Within mBEEF, MnAl (Pm3̄m) is found to have a D(E) averaged from about 0.2 eV below to about 0.2 eV above EF of 0.513 states/eV per atom, a Fermi-surface average of vF of 5.127 10⁵ m/s, a spin polarization near the Fermi level of -46.91 % and a max. atomic spin moment ms of 3.407 Bohr magnetons. Experimentally, MnAl (τ, P4/mmm) has an ordered moment of 1.94 μB (for Mn). a Te(001) slab (Pm3̄m) (d_slab = 9.7 Å) was studied in mBEEF (remark: doubtful), where its work function Φ equals 4.67 eV. When Te (P3121) is measured, the work function is 4.73 eV (thermal work function). Within hybrid DFT (HSE06), the point defect Ba_La in La₂AgF₈ (C2/m) (1 in every 6 substituted) is found to have an energy of substitution of 4.57 eV. Within vdW-DF-C09, Sr₂Pd₄BiSb (C2/c) is found to have a calculated VBM–CBM gap of 0.00 eV. The point defect Ni_Cu (site 1 of 2) in Cu₃Si (Pmmn) (1 in every 24 substituted) was studied in DFT (PBEsol), where its unit cell dimension a equals 4.072 Å, its lattice parameter b equals 5.089 Å, its length of lattice vector c equals 4.431 Å, its average distance from the dopant site to its 12 nearest neighbors equals 2.525 Å and its ΔV/V (per-atom volumes) equals -0.514 %. Within DFT (PBEsol), Ba₂UCoO₆ (Fm3̄m) (remark: doubtful) is found to have a D(E) averaged from about 0.4 eV below to about 0.4 eV above EF of 0.498 states/eV per atom and a spin polarization near the Fermi level of -63.11 %. Within DFT-LDA, the point defect Sb_Se (site 1 of 3) in Nb₂Mo₂S₅Se₃ (P1) (1 in every 6 substituted) is found to have a D(E) averaged from about 0.4 eV below to about 0.4 eV above EF of 0.569 states/eV per atom. Within r2SCAN+D4, an InAl₅As₆(100) slab (C2) (d_slab = 18.3 Å) is found to have a surface formation energy of 0.95 J/m². HfZr3Bi4 (Pmmn) was studied in hybrid DFT (HSE06), where its D(E) averaged from about 0.4 eV below to about 0.4 eV above EF equals 0.479 states/eV per atom. Within DFT (PBEsol), SrAcO₂I (I4mm) is found to have an atomic volume of 24.8 Å³/atom. Within DFT (PBEsol), Cd6SO5 (R3) is found to have a formation energy referenced to the P63mc phases of CdO and CdS of 23.59 meV atom⁻¹. YSc₄N₅ (C2/m) was studied in DFT (PBEsol), where its formation energy equals -2.02 eV/atom. Within DFT (PBEsol), MnFePd₂PtNi₃ (Pmmm) is found to have an average distance between Pd and its 12 nearest neighbours of 2.609 Å. Within DFT-LDA, NaCrSe2 (P-3m1) is found to have a max. atomic spin moment ms of 3.358 Bohr magnetons. As measured, NaCrSe2 (R-3m) has an ordered moment of 2.3 μB (for Cr, neutron diffraction). The point defect V_Au× in ZrAuAl₂ (P4/mmm) (pure-element reservoirs, 32-atom supercell) was studied in r2SCAN+D3(BJ)+SOC, where its formation energy E_f equals 2.73 eV. The point defect Al_Au× (next to 4 Al, 6 Au, 3 Mg and 1 Sc) in MgScAu₄Al₂ (R3̄m) (pure-element reservoirs, 32-atom supercell) was studied in DFT (PBEsol), where its formation energy E_f equals 0.79 eV.